Task: estimate the GGA-PBEsol result for Li<sub>3</sub>AgY<sub>4</sub>Se<sub>8</sub> (P-3m1).
Answer: c<sub>13</sub> 20.85 GPa, c<sub>33</sub> 90.11 GPa, c<sub>44</sub> 19.13 GPa, Voigt-Reuss-Hill Poisson ratio ν<sub>VRH</sub> 0.270, polycrystalline longitudinal elastic wave velocity v<sub>l</sub> 4.068 km s⁻¹ and transverse elastic wave velocity in the polycrystal 2.285 km s⁻¹

Q: What does r²SCAN give for AgSc4AlSe8 (P-42m)?
A: The c<sub>13</sub> is 19.10 GPa, the c<sub>33</sub> is 25.94 GPa, the c<sub>44</sub> is 9.79 GPa, the Voigt-Reuss-Hill Poisson ratio ν<sub>VRH</sub> is 0.339, the polycrystalline longitudinal elastic wave velocity v<sub>l</sub> is 2.970 km s⁻¹ and the transverse elastic wave velocity in the polycrystal is 1.465 km s⁻¹.

Q: What does GGA-PBEsol give for Ba<sub>4</sub>SbTe<sub>2</sub>I (I4/mmm)?
A: The c<sub>13</sub> is 7.51 GPa, the c<sub>33</sub> is 62.91 GPa, the c<sub>44</sub> is 9.49 GPa, the Voigt-Reuss-Hill Poisson ratio ν<sub>VRH</sub> is 0.263, the polycrystalline longitudinal elastic wave velocity v<sub>l</sub> is 3.113 km s⁻¹ and the transverse elastic wave velocity in the polycrystal is 1.765 km s⁻¹.

Q: What does GGA-PBEsol give for VCu6In (P4/mmm) (remark: not the ground state)?
A: The c<sub>13</sub> is 135.9 GPa, the c<sub>33</sub> is 158.8 GPa, the c<sub>44</sub> is 93.03 GPa, the largest local spin magnetic moment μ<sub>spin</sub> is 1.357 μ_B, the Voigt-Reuss-Hill Poisson ratio ν<sub>VRH</sub> is 0.352 and the polycrystalline longitudinal elastic wave velocity v<sub>l</sub> is 4.849 km s⁻¹.

Task: estimate the r²SCAN result for Pd<sub>3</sub>Bi (I4/mmm).
Answer: c<sub>13</sub> 126.2 GPa, c<sub>33</sub> 172.4 GPa, c<sub>44</sub> 35.30 GPa, Voigt-Reuss-Hill Poisson ratio ν<sub>VRH</sub> 0.406, polycrystalline longitudinal elastic wave velocity v<sub>l</sub> 3.728 km s⁻¹ and transverse elastic wave velocity in the polycrystal 1.481 km s⁻¹

Q: What does GGA-PBEsol give for CrIr<sub>2</sub>Zn (P4/mmm)?
A: The c<sub>13</sub> is 197.4 GPa, the c<sub>33</sub> is 348.8 GPa, the c<sub>44</sub> is 142.9 GPa, the Voigt-Reuss-Hill Poisson ratio ν<sub>VRH</sub> is 0.287, the polycrystalline longitudinal elastic wave velocity v<sub>l</sub> is 5.323 km s⁻¹ and the transverse elastic wave velocity in the polycrystal is 2.911 km s⁻¹.

Task: estimate the r²SCAN result for Hf<sub>2</sub>C (P-3m1).
Answer: c<sub>13</sub> 55.87 GPa, c<sub>33</sub> 291.2 GPa, c<sub>44</sub> 26.28 GPa, Voigt-Reuss-Hill Poisson ratio ν<sub>VRH</sub> 0.311, polycrystalline longitudinal elastic wave velocity v<sub>l</sub> 4.333 km s⁻¹ and transverse elastic wave velocity in the polycrystal 2.269 km s⁻¹

Task: estimate the GGA-PBEsol result for NiAgIr<sub>6</sub> (P4/mmm).
Answer: c<sub>13</sub> 246.8 GPa, c<sub>33</sub> 447.4 GPa, c<sub>44</sub> 157.9 GPa, largest local spin magnetic moment μ<sub>spin</sub> 0.707 μ_B, Voigt-Reuss-Hill Poisson ratio ν<sub>VRH</sub> 0.314 and polycrystalline longitudinal elastic wave velocity v<sub>l</sub> 5.017 km s⁻¹